At the r²SCAN level, AlN₆Sc₄Y (P3m1, #156) shows an E_form of -1.9 eV atom⁻¹.
According to r²SCAN, a neutral tantalum vacancy in C₃Nb₂TaW (R3m, #160) (28-atom simulation cell) has a DOS within ~0.4 eV of E_F of 0.409 states/eV per atom.
According to r2SCAN+D3(BJ), a phosphorus substitutional on tellurium in BrSbTe (C2/m, #12) (1 of 12 replaced) has a lattice parameter a of 15.00 angstrom, a unit cell dimension b of 4.131 angstrom, a cell length c of 7.169 angstrom, an average distance from the dopant site to its 3 nearest neighbors of 2.594 angstrom and a relative variation of the volume per atom of -1.760 %.
At the r²SCAN level, SrTe₃ (P4̄2₁m, #113) shows an average volume per atom of 34 A^3/atom.